Computed values

Task: estimate the DFT (PBEsol) result for Pd3Ni3GeSi2 in P-6 (at 8 GPa).
Answer: dilatation ΔV/V -3.529 %

Q: What does DFT (PBEsol) give for Sr₂RuSnO₆ in I4/m (under 10 GPa)?
A: The dilatation ΔV/V is -5.277 %.

Q: What does DFT (PBEsol) give for YNi₂Si₂ in I4/mmm (under 4 GPa)?
A: The dilatation ΔV/V is -2.519 %.

Q: What does r2SCAN meta-GGA give for Hf₃Nb₂N₅ in R-3m (under 3 GPa)?
A: The dilatation ΔV/V is -0.977 %.